Computed values

r2SCAN gives Ge on Zr's site next to Si on Zr's site in monoclinic ZrO2 in P21/c (charge +1, C1 symmetry, local vibrational mode: the 3rd highest of 3) (remark: its lab check passed, but had no case like this; may lie within the host's longitudinal optical band) a harmonic vibrational frequency shift on substituting ³⁰Si for the defect's ²⁸Si of -9.9 cm⁻¹.

HSE06 predicts that the point defect Ca_As in alpha-As2Se3 (Wyckoff position 4e, coordinated by 3 Se at 2.42 Å on average) has a Ca–Se nearest-neighbour bond length for charge +3 of 2.91 Å, a magnitude of the Ca displacement from its lattice site for defect charge +3 of 1.49 Å, a Ca–Se nearest-neighbour bond length for charge +1 of 2.89 Å, a magnitude of the Ca displacement from its lattice site for defect charge +1 of 1.23 Å, a Ca–Se nearest-neighbour bond length for charge -1 of 2.84 Å and a magnitude of the Ca displacement from its lattice site for defect charge -1 of 0.65 Å.

PBEsol ΔSCF on r2SCAN+rVV10 geometries gives a Ti atom (bonded to 4 O, and to 2 Mo of the surface) of intact adsorbed Ti(OMe)4 on clean Mo(110) (at a coverage of 0.89/nm²) (remark: not checked against measurements; less sure for a transition metal in a compound) a core-level Ti 2p3/2 binding-energy shift (relative to Ti bonded to 4 O in gaseous Ti(OMe)4, after adding the adsorbate-free surface's work function) of -3.01 eV.

r2SCAN+rVV10 predicts that the etch step (*N)(*O)2Si(NH2) + HF(g) + HF(g) → (*N)(*O)2SiF + HF(g) + NH3(g) (HF replacing NH2, with a second HF as the proton's relay) on amorphous Si2N2O terminated with 1.7 NH2, 3.4 OH and 3.4 NH groups per nm² (Si center, neighbors before reaction O (1.63 Å), O (1.64 Å), N (1.71 Å) and N (1.72 Å), scission of the 1.71 Å bond, 1.18 nm² cell) (remark: its edge-sharing tetrahedra may be unusually reactive; one patch of a glass that a learned potential made; one site of one small amorphous model; the surface is metastable, as it has a lower form) has a ΔE_ZPE (separated reactants → separated products) of 0.05 eV.

ωB97M-V/SMD//B3LYP-D4 with no outer waters predicts that the aqueous conversion of [Bi(HSO4)(H2O)7]²⁺ (dodecahedral, singlet, ligand bound by 1 sulfuryl O, protonated at sulfuryl O) to [Bi(HSO4)(H2O)6]²⁺ (square antiprismatic, singlet, ligand bound by 2 sulfuryl O, protonated at sulfuryl O) (balanced by liquid water; ligand, in any protonation state: sulfate) (remark: not checked against measurements) has a standard Gibbs free energy change at 25 °C of 6.1 kJ/mol.

rev-vdW-DF2 predicts that the band of the antisymmetric C-H stretch of CH2 bonded to two C (one mode per cell) at the reacting site before the step O-H* + O-Ru(EtCp)* → (O)2Ru* + EtCpH (earlier: Ru(EtCp)(dmpd) binds at O-H and loses dmpd as Hdmpd; dmpd = 2,4-dimethylpentadienyl) on amorphous SiO2 surface carrying 4.1 × 10¹⁴ OH/cm² (A_cell = 1.5 nm²) (remark: such values missed their lab check in r2SCAN+rVV10; one small patch, and a learned potential made the glass) has a harmonic frequency ω of 2962 cm⁻¹.

LDA on r2SCAN+rVV10 geometries gives a shorted capacitor of polar (Pca21) Hf0.5Zr0.5O2 (111) between Ir(111) electrodes (6 cation planes thick, ordered alloy, fcc Ir strained to fit the film, abrupt single-domain model, polarization counted from cubic fluorite, with 1/2 N added for each outermost cation at its top interface, polarized away from the top interface) (remark: not checked against measurements) an internal electric field along the film normal (positive along the polarization) of -3.1 MV/cm.

HSE06 gives an O vacancy with 2 H atoms added near the interface between SiO2 and the polar faces of GaN (1.4 Å inside the a-SiO2 layer, measured from interface 2 with the N-face (000-1) of GaN) (remark: one site in one model; includes a wider rearrangement of the stack; not checked against measurements) a total binding energy with respect to 2 isolated H atoms (positive = stable), with the charge state held at +2 of 4.50 eV and an energy released on binding 2 free H atoms, EF at mid-gap of GaN of 4.50 eV.

r2SCAN on HSE06 geometries predicts that the (Al_Hf + Si_Hf) complex in monoclinic HfO2 (charge 0, spin 1/2, about C1 symmetry, nucleus: Hf with 7 O at 2.03 to 2.32 Å, 2.14 Å from the atom with the most spin) (remark: a lower, rearranged state exists) has an integrated spin magnetization in the atom's Voronoi volume of -0.005 electrons.

optB86b-vdW gives ZrSSe on SnSe2 with the S plane at the interface (S-Zr-Se upward), sliding from AbC AbC to AbC BcA stacking (stacking listed bottom to top, anions in uppercase, layers strained to a common in-plane lattice constant) (remark: not checked against measurements) an in-plane lattice parameter a of 3.766 Å, a change in the electrostatic potential discontinuity, top-side minus bottom-side vacuum of 23.6 mV and a half the magnitude of the change in 2D out-of-plane polarization on switching of 0.104 pC/m.

CCSD(T)//ωB97X-D3(BJ) gives the protonolysis reaction AlH(CH3)2(g) + CH3CH2OH(g) → Al(CH3CH2O)(CH3)2(g) + H2(g) (remark: the same calculation in ωB97M-V missed its lab check on activation energies) a ΔH‡(298 K) relative to separated reactants on the singlet surface of -34.3 kJ/mol.

LAK on r2SCAN geometries predicts that an O atom (bonded to 2 Ga and 1 Zn; 3.10 Å from the defect) at an O vacancy with one H 3.9 Å away (charge -1; as H on metal; the missing O was bonded to 4 Zn; the metals nearest to the vacant site are Zn at 1.6 Å, Zn at 1.8 Å, Zn at 1.9 Å, Zn at 2.1 Å and Zn at 2.9 Å) in amorphous Ga-Zn mixed oxide with a molar Ga-to-Zn ratio of 1:2 (remark: such values missed their lab check; a learned potential made the glass; it may ionize in a larger cell; metals trap two of the electrons, and in HSE06 such forms are almost never as stable as charge +1) has a ¹⁷O quadrupole coupling constant (C_Q) of 3.93 MHz.

r2SCAN+rVV10 predicts that α-In2Se3-type AlGaSe2Te monolayer, atomic planes Se/Al/Te/Ga/Se from bottom to top (ref. polar phase with the 4-coordinated metal on the bottom, AbCaB stacking with both metals 6-coordinated and the central anion centred, fully relaxed lattice) (remark: not checked against measurements; rough, as the gap is nearly or fully closed; the gap closes away from the polar form, so it's sensitive to the k-mesh; the polar form is unstable) has an energy relative to the polar phase of -94.99 meV per 5-atom cell.

r2SCAN + T-matrix gives Ce on Al's site in α-Al2O3 in R-3c (charge +1) (remark: not checked against measurements; the defect's scattering is probably a little low; a charged defect's resonance can depend on the cell's size) a lowest phonon scattering resonance frequency (sharp or broad) from phase-shift analysis of 3.0 THz.

r2SCAN+rVV10 gives a ferroelectric o-phase (Pca21) Hf0.5Zr0.5O2 (001) layer between two grounded Ti-terminated TiN (111) contacts (8 cation planes thick, ordered alloy, rock-salt TiN strained to fit the film, single domain, polarization counted from cubic fluorite, with Sn in place of all the outermost cations at its top interface, polarized toward the top interface, planes counted from the interface that the polarization points away from) (remark: not checked against measurements; an interface reacted) an out-of-plane polar displacement of cations relative to anions in cation layer 2 of 0.31 Å, an out-of-plane polar displacement of cations relative to anions in cation layer 3 of 0.32 Å, an out-of-plane polar displacement of cations relative to anions in cation layer 4 of 0.32 Å, an out-of-plane polar displacement of cations relative to anions in cation layer 5 of 0.33 Å, an out-of-plane polar displacement of cations relative to anions in cation layer 6 of 0.33 Å and an out-of-plane polar displacement of cations relative to anions in cation layer 7 of 0.33 Å.

HSE06 ΔSCF on r2SCAN+rVV10 geometries gives a C atom (bonded to H and 2 C, and to N of the surface) of intact adsorbed Ru(EtCp)2 on clean β-Si3N4(0001) surface (at a coverage of 0.67/nm²) (remark: its lab check passed, but had no case like this; the surface is metastable, as it has a lower form; partly dissociated, with a bond stretched by over 18%) a BE(C 1s) relative to E_vac of the surface prior to adsorption (single-line experimental calibration) of 291.35 eV.